Calculated properties

With HSEsol, we obtain for rhombohedral Ge<sub>5</sub>Te<sub>6</sub> (R-3m) a ΔE<sub>f</sub> of -0.04 eV per atom. Calculations on CdTe with HSE06+D3 yield a ΔE<sub>f</sub> of -0.47 eV per atom. Experimentally, it has a formation enthalpy of -92.5 kJ/mol (single crystal, 298 K).